Computed values

compound  symmetry  case  method  remark  result
bare C54-TiSi2(001)  -  Cl atom (bonded to Mo, and to Ti of the surface; one of 4 alike) of intact adsorbed MoCl5, coverage 0.64 per nm²  r²SCAN on r²SCAN+rVV10 geometries  the thin slab distorts; the surface is metastable, as it has a lower form; at best metastable, as a reacted form is lower  Bader atomic charge q(Cl) in the electronic ground state -0.62 e; Bader charge of Cl with the core hole (hole charge included) -0.04 e; screening electrons gained by the adsorbate with the core hole (Bader count, which overstates charge transfer) 0.56; spread of initial-state Cl 2p3/2 binding-energy shifts over like sites (maximum minus minimum) 0.08 eV
Si(100)-(2×1) with every dimer capped by one OH and one H, the OH groups aligned on one side of the row  -  Cl atom (bonded to Si of the surface) of reacted GeCl4 (split into Cl3Ge (on Si) and Cl (on Si)), adsorbed at a surface density of 0.85 × 10¹⁴ per cm²  r²SCAN on r²SCAN+rVV10 geometries  the surface is metastable, as it has a lower form; includes a rearrangement of the slab; other products may be lower  Bader atomic charge q(Cl) in the electronic ground state -0.77 e; Bader charge of Cl with the core hole (hole charge included) -0.03 e; screening electrons gained by the adsorbate with the core hole (Bader count, which overstates charge transfer) 0.17
(111)-oriented CoSi2 with a bare surface ending in the atomic planes Si, Co, Si  -  Cl atom (bonded to W, and to Co and Si of the surface) of intact adsorbed WOCl4, adsorbed at a surface density of 0.91 × 10¹⁴ per cm²  r²SCAN on r²SCAN+rVV10 geometries  partly dissociated, with a bond stretched by over 18%; at best metastable, as a reacted form is lower  Bader atomic charge q(Cl) in the electronic ground state -0.58 e; Bader charge of Cl with the core hole (hole charge included) -0.05 e; screening electrons gained by the adsorbate with the core hole (Bader count, which overstates charge transfer) 0.59
bare α-quartz SiO2(0001), closed by siloxane bridges  -  Cl atom (bonded to Al) of intact adsorbed AlMe2Cl, adsorbed at a surface density of 0.70 × 10¹⁴ per cm²  r²SCAN on r²SCAN+rVV10 geometries  -  Bader atomic charge q(Cl) in the electronic ground state -0.82 e; Bader charge of Cl with the core hole (hole charge included) 0.01 e; screening electrons gained by the adsorbate with the core hole (Bader count, which overstates charge transfer) 0.06
bare TiN(100)  -  Cl atom (bonded to Si) of intact adsorbed SiH3Cl, coverage 0.86 per nm²  r²SCAN on r²SCAN+rVV10 geometries  at best metastable, as a reacted form is lower; the hole is probably overscreened in this small cell; a charge-transfer final state, so the main line may lie higher  Bader charge of Cl with the core hole (hole charge included) -0.04 e; screening electrons gained by the adsorbate with the core hole (Bader count, which overstates charge transfer) 0.41
bare Ta(110)  -  Cl atom (bonded to 4 Ta of the surface; one of 2 alike) of the adsorbed product of the step TiCl3* → TiCl2* + Cl* (earlier: TiCl4 dissociates at its bond to Cl), coverage 0.81 per nm²  r²SCAN on r²SCAN+rVV10 geometries  may be in another magnetic state; the product may have lower forms  Bader atomic charge q(Cl) in the electronic ground state -0.74 e; Bader charge of Cl with the core hole (hole charge included) -0.18 e; screening electrons gained by the adsorbate with the core hole (Bader count, which overstates charge transfer) 0.49
an extra Cl atom in amorphous W64B20N16  -  in one cell, at the highest saddle of the easiest endless path, with nearby atoms W 2.22, W 2.27, W 2.28, W 2.42, W 2.62 Å away  r²SCAN  a learned potential made the glass  Cl Bader charge -0.81 e; approximate partial volume of Cl 18.0 Å^3; maximum host-atom displacement (W atom) 1.16 angstrom
clean (111) surface of platinum  -  Cl atom (bonded to 3 Pt of the surface) of reacted Si2Cl6 (split into Cl3Si (on Pt), Cl2Si (on Pt) and Cl (on Pt)), adsorbed at a surface density of 0.94 × 10¹⁴ per cm²  r²SCAN on r²SCAN+rVV10 geometries  other products may be lower  Bader atomic charge q(Cl) in the electronic ground state -0.30 e; Bader charge of Cl with the core hole (hole charge included) 0.04 e; screening electrons gained by the adsorbate with the core hole (Bader count, which overstates charge transfer) 0.71
4H-SiC  P63mc  C on Si's site next to Cl on C's site, 4H polytype, charge +3, on the Si site with 4 C at 1.88 to 1.89 Å and the C site with 4 Si at 1.88 to 1.90 Å, atom: Cl with 3 Si at 2.22 to 2.23 Å and 1 C at 2.49 Å, part of the defect  r²SCAN  -  ground-state q_Bader(Cl) -0.88 e
an extra Cl atom in amorphous Mo2C  -  in one cell, at the highest saddle of the easiest endless path, with nearby atoms Mo 2.34, Mo 2.39, Mo 2.39, Mo 2.53, C 2.64, Mo 2.87 Å away  r²SCAN  a learned potential made the glass  Cl Bader charge -0.72 e; approximate partial volume of Cl 17.1 Å^3; maximum host-atom displacement (Mo atom) 1.50 angstrom
hydroxylated m-HfO2(-111) with terminal and bridging OH coverages of 2.3 and 2.3 nm⁻²  -  Cl atom (bonded to P) of intact adsorbed PCl3, adsorbed at a surface density of 0.76 × 10¹⁴ per cm²  r²SCAN on r²SCAN+rVV10 geometries  at best metastable, as a reacted form is lower  Bader atomic charge q(Cl) in the electronic ground state -0.52 e; Bader charge of Cl with the core hole (hole charge included) 0.12 e; screening electrons gained by the adsorbate with the core hole (Bader count, which overstates charge transfer) 0.21
α-Al2O3  R-3c  Cl on O's site next to Zn on Al's site, charge 0, atom: Cl with 3 Al at 2.13 to 2.23 Å, 1 Zn at 2.35 Å and 6 O at 2.69 to 2.75 Å, part of the defect  r²SCAN  -  ground-state q_Bader(Cl) -0.87 e